Simulation summary

Within r²SCAN+rVV10, one N2 molecule in a-SiO$_2$ with OH:Si = 1:6 (Si$_{36}$O$_{75}$H$_6$ cell) (at one cell's bottleneck, in a ring of 10 Si and 10 O atoms, centred 2.31 Å from the nearest atom of the undisturbed glass, closest contact N to O 2.62 Å, at the transition state) (remark: the glass is a bond-switching model; the top is approximate, as no saddle converged) is found to have a sum of the net Bader charges of the molecule's atoms of -0.01 e, a molecular bond length of 1.112 Å, a maximum host-atom displacement of 0.66 Å and a glass deformation energy E$_{def}$ of 0.26 eV.

One H2O molecule in silicon-rich hydrogenated amorphous silicon nitride (SiN:H) with 13% H (modelled as Si52N56H16) (at one cell's lowest site, centred 2.32 Å from the nearest atom of the undisturbed glass, closest contact H to N 1.83 Å, at rest) was studied in r²SCAN+rVV10 (remark: the glass is a bond-switching model; for the intact gas, which may also react with the glass), where its sum of the net Bader charges of the molecule's atoms equals -0.04 e, its longest intramolecular bond length equals 0.997 Å, its maximum host-atom displacement equals 0.21 Å and its glass deformation energy E$_{def}$ equals 0.41 eV.

Within r²SCAN+rVV10, one NO molecule in fluorinated silicate glass (SiOF) containing 7 at.% F (Si$_{36}$F$_8$O$_{68}$ cell) (at one cell's bottleneck, in a ring of 11 Si and 11 O atoms, centred 2.02 Å from the nearest atom of the undisturbed glass, closest contact O to F 2.61 Å, at the transition state) (remark: the glass is a bond-switching model; the search can miss sites where the gas takes an electron or reacts) is found to have a sum of the net Bader charges of the molecule's atoms of -0.01 e, a ratio of the molecule's spin magnetic moment to its gas-phase value of 0.97, a molecular bond length of 1.164 Å, a maximum host-atom displacement of 0.68 Å and a glass deformation energy E$_{def}$ of 0.29 eV.

One triplet O2 molecule in a-SiO$_2$ with a low mass density (at one cell's lowest site, centred 3.03 Å from the nearest atom of the undisturbed glass, closest contact O to O 3.07 Å, at rest) was studied in r²SCAN+rVV10 (remark: the glass is a bond-switching model; the search can miss sites where the gas takes an electron or reacts), where its sum of the net Bader charges of the molecule's atoms equals -0.02 e, its ratio of the molecule's spin magnetic moment to its gas-phase value equals 0.99, its molecular bond length equals 1.225 Å, its maximum host-atom displacement equals 0.09 Å and its glass deformation energy E$_{def}$ equals 0.00 eV.

Within r²SCAN+rVV10, one H2O molecule in p-OSG (SiCOH) with 2 CH3 per 3 Si (cell composition Si$_{27}$C$_{18}$O$_{45}$H$_{54}$) (at one cell's lowest site, centred 2.77 Å from the nearest atom of the undisturbed glass, closest contact H to O 2.15 Å, at rest) (remark: the glass is a bond-switching model) is found to have a sum of the net Bader charges of the molecule's atoms of -0.02 e, a longest intramolecular bond length of 0.969 Å, a maximum host-atom displacement of 0.24 Å and a glass deformation energy E$_{def}$ of 0.03 eV.

Within r²SCAN+rVV10, one CH4 molecule in organosilica glass (SiCOH) with Si:CH3 = 3:1 (model composition Si$_{30}$C$_{10}$O$_{55}$H$_{30}$) (at one cell's lowest site, centred 2.38 Å from the nearest atom of the undisturbed glass, closest contact H to H 2.27 Å, at rest) (remark: the glass is a bond-switching model) is found to have a sum of the net Bader charges of the molecule's atoms of 0.01 e, a longest intramolecular bond length of 1.093 Å, a maximum host-atom displacement of 0.48 Å and a glass deformation energy E$_{def}$ of 0.02 eV.

Within r²SCAN+rVV10, one NO molecule in hydrogenated amorphous silicon (a-Si:H) containing 10% hydrogen (H$_{12}$Si$_{108}$ supercell) (at one cell's bottleneck, centred 1.35 Å from the nearest atom of the undisturbed glass, closest contact O to H 2.09 Å, at the transition state) (remark: a learned potential made the glass; the search can miss sites where the gas takes an electron or reacts; for the intact gas, which may also react with the glass; the gas reacts beyond the saddle) is found to have a sum of the net Bader charges of the molecule's atoms of -0.20 e, a ratio of the molecule's spin magnetic moment to its gas-phase value of 0.92, a molecular bond length of 1.175 Å, a maximum host-atom displacement of 0.85 Å and a glass deformation energy E$_{def}$ of 0.73 eV.

Within r²SCAN+rVV10, one NO molecule in a-C:H (36 at.% H, C$_{96}$H$_{54}$) (at one cell's lowest site, centred 2.64 Å from the nearest atom of the undisturbed glass, closest contact N to H 2.37 Å, at rest) (remark: the glass is a bond-switching model; the search can miss sites where the gas takes an electron or reacts) is found to have a sum of the net Bader charges of the molecule's atoms of -0.07 e, a ratio of the molecule's spin magnetic moment to its gas-phase value of 1, a molecular bond length of 1.171 Å, a maximum host-atom displacement of 0.01 Å and a glass deformation energy E$_{def}$ of 0.00 eV.

One HF molecule in Si$_{40}$C$_{44}$H$_{60}$ model of a-SiC:H at 42 at% H (at one cell's lowest site, centred 2.5 Å from the nearest atom of the undisturbed glass, closest contact H to C 1.87 Å, at rest) was studied in r²SCAN+rVV10 (remark: the glass is a bond-switching model), where its sum of the net Bader charges of the molecule's atoms equals -0.08 e, its molecular bond length equals 0.959 Å, its maximum host-atom displacement equals 0.13 Å and its glass deformation energy E$_{def}$ equals 0.06 eV.

One H2O molecule in amorphous silicon oxycarbide with 9% C and no H (modelled as Si42C10O64) (at one cell's lowest site, centred 2.61 Å from the nearest atom of the undisturbed glass, closest contact H to O 2.09 Å, at rest) was studied in r²SCAN+rVV10 (remark: the glass is a bond-switching model; for the intact gas, which may also react with the glass), where its sum of the net Bader charges of the molecule's atoms equals 0.00 e, its longest intramolecular bond length equals 0.970 Å, its maximum host-atom displacement equals 0.11 Å and its glass deformation energy E$_{def}$ equals 0.09 eV.

One triplet O2 molecule in amorphous organosilica (SiCOH) with a quarter of its siloxane linkages replaced by Si-CH$_2$-Si (represented by Si$_{32}$C$_{16}$O$_{48}$H$_{32}$) (at one cell's lowest site, centred 3.05 Å from the nearest atom of the undisturbed glass, closest contact O to H 2.65 Å, at rest) was studied in r²SCAN+rVV10 (remark: the glass is a bond-switching model; the search can miss sites where the gas takes an electron or reacts), where its sum of the net Bader charges of the molecule's atoms equals -0.02 e, its ratio of the molecule's spin magnetic moment to its gas-phase value equals 0.99, its molecular bond length equals 1.225 Å, its maximum host-atom displacement equals 0.04 Å and its glass deformation energy E$_{def}$ equals 0.00 eV.

Within r²SCAN+rVV10, one HCl molecule in amorphous organosilicate dielectric (SiCOH) containing one -CH3 group per silicon atom (simulated as Si$_{22}$C$_{22}$O$_{33}$H$_{66}$) (at one cell's lowest site, centred 2.69 Å from the nearest atom of the undisturbed glass, closest contact H to O 1.84 Å, at rest) (remark: the glass is a bond-switching model) is found to have a sum of the net Bader charges of the molecule's atoms of -0.01 e, a molecular bond length of 1.305 Å, a maximum host-atom displacement of 0.27 Å and a glass deformation energy E$_{def}$ of 0.05 eV.

Within r²SCAN+rVV10, one CO2 molecule in amorphous SiOCN with 11 at.% H (Si$_{40}$O$_{40}$N$_{18}$C$_{10}$H$_{14}$ model) (at one cell's lowest site, centred 3.1 Å from the nearest atom of the undisturbed glass, closest contact O to H 2.70 Å, at rest) (remark: the glass is a bond-switching model; for the intact gas, which may also react with the glass) is found to have a sum of the net Bader charges of the molecule's atoms of -0.02 e, a longest intramolecular bond length of 1.170 Å, a maximum host-atom displacement of 0.05 Å and a glass deformation energy E$_{def}$ of 0.01 eV.

Within r²SCAN+rVV10, one triplet O2 molecule in amorphous SiBCN with 8 at.% H (Si$_{28}$B$_{24}$N$_{54}$C$_8$H$_{10}$ model) (at one cell's lowest site, centred 3 Å from the nearest atom of the undisturbed glass, closest contact O to H 2.60 Å, at rest) (remark: the glass is a bond-switching model; the search can miss sites where the gas takes an electron or reacts) is found to have a sum of the net Bader charges of the molecule's atoms of -0.05 e, a ratio of the molecule's spin magnetic moment to its gas-phase value of 0.98, a molecular bond length of 1.226 Å, a maximum host-atom displacement of 0.02 Å and a glass deformation energy E$_{def}$ of 0.00 eV.

One H2 molecule in amorphous Si$_2$N$_2$O network (at one cell's lowest site, centred 3.18 Å from the nearest atom of the undisturbed glass, closest contact H to O 2.82 Å, at rest) was studied in r²SCAN+rVV10 (remark: a learned potential made the glass), where its sum of the net Bader charges of the molecule's atoms equals 0.00 e, its molecular bond length equals 0.748 Å, its maximum host-atom displacement equals 0.00 Å and its glass deformation energy E$_{def}$ equals 0.00 eV.

Within r²SCAN+rVV10, one N2 molecule in hydrogenated amorphous silicon carbonitride (SiCN:H) with 39% H (modelled as Si36N22C28H54) (at one cell's bottleneck, centred 1.78 Å from the nearest atom of the undisturbed glass, closest contact N to H 2.41 Å, at the transition state) (remark: the glass is a bond-switching model; the top is approximate, as no saddle converged) is found to have a sum of the net Bader charges of the molecule's atoms of -0.03 e, a molecular bond length of 1.112 Å, a maximum host-atom displacement of 1.12 Å and a glass deformation energy E$_{def}$ of 0.19 eV.

Within r²SCAN+rVV10, one N2 molecule in Si$_{46}$N$_{32}$C$_{26}$H$_{28}$ model of a-SiCN:H at 21 at% H (at one cell's lowest site, centred 2.18 Å from the nearest atom of the undisturbed glass, closest contact N to H 2.21 Å, at rest) (remark: the glass is a bond-switching model; for the intact gas, which may also react with the glass) is found to have a sum of the net Bader charges of the molecule's atoms of -0.08 e, a molecular bond length of 1.115 Å, a maximum host-atom displacement of 0.21 Å and a glass deformation energy E$_{def}$ of 0.05 eV.

One H2O molecule in BPSG (Si$_{28}$B$_6$P$_4$O$_{75}$ model, Si:B:P = 14:3:2) (at one cell's bottleneck, in a ring of 7 Si, 1 B, 3 P and 11 O atoms, centred 2.12 Å from the nearest atom of the undisturbed glass, closest contact H to O 1.80 Å, at the transition state) was studied in r²SCAN+rVV10 (remark: the glass is a bond-switching model), where its sum of the net Bader charges of the molecule's atoms equals -0.01 e, its longest intramolecular bond length equals 0.975 Å, its maximum host-atom displacement equals 0.55 Å and its glass deformation energy E$_{def}$ equals 0.48 eV.

Within r²SCAN+rVV10, one H2 molecule in amorphous TiSi$_2$O$_6$ network (at one cell's bottleneck, in a ring of 3 Ti, 3 Si and 6 O atoms, centred 2.16 Å from the nearest atom of the undisturbed glass, closest contact H to O 2.19 Å, at the transition state) (remark: a learned potential made the glass) is found to have a sum of the net Bader charges of the molecule's atoms of -0.01 e, a molecular bond length of 0.738 Å, a maximum host-atom displacement of 0.28 Å and a glass deformation energy E$_{def}$ of 0.13 eV.

Within r²SCAN+rVV10, one H2O molecule in amorphous Ta$_3$N$_5$ network (at one cell's lowest site, centred 2.43 Å from the nearest atom of the undisturbed glass, closest contact H to N 1.54 Å, at rest) (remark: a learned potential made the glass; for the intact gas, which may also react with the glass) is found to have a sum of the net Bader charges of the molecule's atoms of -0.03 e, a longest intramolecular bond length of 1.029 Å, a maximum host-atom displacement of 0.18 Å and a glass deformation energy E$_{def}$ of 0.39 eV.

Within r²SCAN+rVV10, one H2O molecule in hydrogenated silicon nitride glass (SiN:H, H atomic fraction 20%) represented by Si$_{44}$N$_{62}$H$_{26}$ (at one cell's bottleneck, in a ring of 9 Si and 9 N atoms, centred 1.7 Å from the nearest atom of the undisturbed glass, closest contact H to H 1.36 Å, at the transition state) (remark: the glass is a bond-switching model; for the intact gas, which may also react with the glass) is found to have a sum of the net Bader charges of the molecule's atoms of -0.06 e, a longest intramolecular bond length of 0.992 Å, a maximum host-atom displacement of 1.01 Å and a glass deformation energy E$_{def}$ of 0.56 eV.

One N2 molecule in amorphous Si$_4$O$_5$N$_2$ network (at one cell's lowest site, centred 2.83 Å from the nearest atom of the undisturbed glass, closest contact N to O 2.75 Å, at rest) was studied in r²SCAN+rVV10 (remark: a learned potential made the glass), where its sum of the net Bader charges of the molecule's atoms equals -0.02 e, its molecular bond length equals 1.112 Å, its maximum host-atom displacement equals 0.09 Å and its glass deformation energy E$_{def}$ equals 0.03 eV.

One H2 molecule in amorphous ZrO$_2$ network (at one cell's bottleneck, centred 1.32 Å from the nearest atom of the undisturbed glass, closest contact H to O 1.65 Å, at the transition state) was studied in r²SCAN+rVV10 (remark: a learned potential made the glass; bonds of the glass change; for the intact gas, which may also react with the glass; the gas reacts beyond the saddle; a lower path may be missing), where its sum of the net Bader charges of the molecule's atoms equals -0.04 e, its molecular bond length equals 0.781 Å, its maximum host-atom displacement equals 1.34 Å and its glass deformation energy E$_{def}$ equals 1.58 eV.

Within r²SCAN+rVV10, one H2 molecule in amorphous Al$_3$O$_3$N network (at one cell's bottleneck, in a ring of 5 Al, 2 N and 3 O atoms, centred 1.67 Å from the nearest atom of the undisturbed glass, closest contact H to O 1.71 Å, at the transition state) (remark: a learned potential made the glass; bonds of the glass change; for the intact gas, which may also react with the glass) is found to have a sum of the net Bader charges of the molecule's atoms of -0.07 e, a molecular bond length of 0.748 Å, a maximum host-atom displacement of 0.42 Å and a glass deformation energy E$_{def}$ of 0.71 eV.

Within r²SCAN+rVV10, one H2O molecule in amorphous TiO2 (at one cell's bottleneck, centred 2.04 Å from the nearest atom of the undisturbed glass, closest contact H to O 1.59 Å, at the transition state) (remark: a learned potential made the glass; for the intact gas, which may also react with the glass; the gas only turns or shifts at the saddle; a lower path may be missing) is found to have a sum of the net Bader charges of the molecule's atoms of -0.01 e, a longest intramolecular bond length of 0.990 Å, a maximum host-atom displacement of 0.46 Å and a glass deformation energy E$_{def}$ of 1.26 eV.

One H2 molecule in sp²-bonded a-BN (at one cell's lowest site, centred 2.88 Å from the nearest atom of the undisturbed glass, closest contact H to N 2.68 Å, at rest) was studied in r²SCAN+rVV10 (remark: the glass is a bond-switching model; for the intact gas, which may also react with the glass), where its sum of the net Bader charges of the molecule's atoms equals -0.01 e, its molecular bond length equals 0.749 Å, its maximum host-atom displacement equals 0.05 Å and its glass deformation energy E$_{def}$ equals 0.00 eV.

Within r²SCAN+rVV10, one H2O molecule in amorphous Al2O3 (at one cell's bottleneck, centred 1.7 Å from the nearest atom of the undisturbed glass, closest contact H to O 1.87 Å, at the transition state) (remark: a learned potential made the glass; for the intact gas, which may also react with the glass; the gas reacts beyond the saddle; a lower path may be missing) is found to have a sum of the net Bader charges of the molecule's atoms of -0.10 e, a longest intramolecular bond length of 0.996 Å, a maximum host-atom displacement of 0.66 Å and a glass deformation energy E$_{def}$ of 1.24 eV.

One NH3 molecule in amorphous phosphosilicate with a 1:8 phosphorus-to-silicon atom ratio (represented by Si$_{32}$P$_4$O$_{74}$) (at one cell's lowest site, centred 2.25 Å from the nearest atom of the undisturbed glass, closest contact N to Si 1.98 Å, at rest) was studied in r²SCAN+rVV10 (remark: the glass is a bond-switching model), where its sum of the net Bader charges of the molecule's atoms equals 0.06 e, its longest intramolecular bond length equals 1.030 Å, its maximum host-atom displacement equals 0.50 Å and its glass deformation energy E$_{def}$ equals 1.42 eV.